| crystal | space group | system | method | remark | result |
|---|---|---|---|---|---|
| gas-phase dissociation BCl2(OMe)⁺ → BCl(OMe) + Cl⁺ | - | - | ωB97M-V//ωB97X-D3(BJ) | not checked against measurements | energy of dissociation at 0 K 7.27 eV |
| methylated silica glass (SiCOH) with three Si atoms for every two methyl groups (simulation cell Si$_{27}$C$_{18}$O$_{45}$H$_{54}$) | - | one NH3 molecule, single-cell bottleneck, center-to-nearest-atom distance 2.18 Å in the pristine glass, closest gas–glass approach 2.12 Å between H and H | r2SCAN on r2SCAN+rVV10 geometries | not checked against measurements; the glass is a bond-switching model | E$_a$ for permeation (highest transition state on the easiest route through the glass vs. the free gas) -0.01 eV; activation energy for diffusion, from the most stable site to the top of the easiest path through the glass 0.18 eV |
| (100) TB in monoclinic HfO$_2$ | - | - | GGA-PBEsol | from thin grains and few k-points, so it can be tenths of an eV off | highest occupied level relative to the bulk valence band maximum 0.00 eV; lowest empty level relative to the bottom of the bulk conduction band 0.04 eV |
| gaseous Zr(OEt)3 | - | name: triethoxozirconium | binary-encounter-Bethe (BEB) theory on Hartree-Fock orbitals with an ωB97M-V threshold | not checked against measurements; Hartree-Fock's electronic state may differ from DFT's | electron-impact ionization rate constant (Maxwellian EEDF, T$_e$ = 2 eV) 1.3e-15 m³/s; electron-impact ionization rate constant (Maxwellian EEDF, T$_e$ = 3 eV) 6.5e-15 m³/s; electron-impact ionization rate constant (Maxwellian EEDF, T$_e$ = 5 eV) 3.4e-14 m³/s; electron-impact ionization rate constant (Maxwellian EEDF, T$_e$ = 10 eV) 1.7e-13 m³/s |
| aqueous conversion of [VO2(C4H6O6)(H2O)3]⁺ (distorted octahedral, singlet, ligand bound by 1 carboxyl O, protonated at alcohol O ×2 and carboxyl O ×2) to [VO(C4H5O6)(OH)(H2O)2]⁺ (trigonal bipyramidal, singlet, ligand bound by 1 alcohol O, protonated at alcohol O and carboxyl O ×2) | - | balanced by liquid water; ligand, in any protonation state: L-tartrate | LC-ωPBE-D3(BJ)/SMD//B3LYP-D4 with no outer waters | not checked against measurements | ΔG° at 25 °C -4.7 kJ/mol |
| gaseous GaMeCl⁻ | - | anion of: chloro(methyl)gallium | ωB97M-V//ωB97X-D3(BJ) | - | ground-state 2S + 1 value 1 |
| Si$_3$H$_8$ on the silicon-terminated IrSi(011) surface, Miller index referred to axes b < a < c | - | - | r2SCAN+rVV10//rev-vdW-DF2 | the same calculation in rev-vdW-DF2 missed its lab check; some starts fell apart, so it may be short-lived | E$_{ads}$ (negative if bound) -0.70 eV; reaction energy of formation from gaseous SiH$_4$ and gaseous H$_2$ -0.51 eV |
| NbOsTe$_4$ | Pmn2$_1$ | r2SCAN-relaxed structure, a < b < c | HSE | without dispersion, so weakly bound layers or chains may lie too far apart | Sharvin conductance per unit area through the (001) plane 0.0541 ×10¹⁵ S/m²; Sharvin conductance per unit area through the (100) plane 0.212 ×10¹⁵ S/m²; Sharvin conductance per unit area through the (010) plane 0.0886 ×10¹⁵ S/m²; Sharvin conductance per unit area through the (110) plane 0.204 ×10¹⁵ S/m²; Sharvin conductance per unit area through the (101) plane 0.205 ×10¹⁵ S/m²; Sharvin conductance per unit area through the (011) plane 0.0806 ×10¹⁵ S/m² |
| MeSH adsorbed on amorphous SiO2 with 2.1 OSiMe3 and 2.1 OH per nm² | - | coverage 0.69 per nm², intact | r2SCAN+rVV10 | not checked against measurements; distant slab atoms move, so it may depend on the cell's size; one small patch, and a learned potential made the glass; the surface is metastable, as it has a lower form | adsorption energy E$_{ads}$ (negative = exothermic) -0.52 eV |
| isolated Li atom on suspended single-layer h-BN containing a hexavacancy (one hexagonal ring removed) | - | at the relaxed adatom position | r2SCAN+rVV10 | this method missed its lab check | normal distance to the central plane of the 2D layer 0.01 Å |
| MoH(CO)$_3$⁻ formation through loss of neutral CO in DEA to gaseous MoH(CO)$_4$ | - | - | CCSD(T)//ωB97X-D3(BJ) | not checked against measurements | thermodynamic threshold energy at 0 K -1.64 eV |
| bare RuAl(110) | - | surface Ru atom (bonded to 6 Al and 4 Ru, and to C of the adsorbate; 0.2 Å above the adsorbate-free surface's top heavy atom) beside reacted CF3 (split into CF (on Ru) and 2 × F (on Al and Ru)), coverage 1.00 per nm² | PBEsol ΔSCF on r2SCAN+rVV10 geometries | its lab check passed, but had no case like this; its calibration, in a metal, may not carry over; other products may be lower | binding energy E$_b$ of the ruthenium 3d5/2 level with respect to the Fermi energy after calibration to one experimental line 279.81 eV |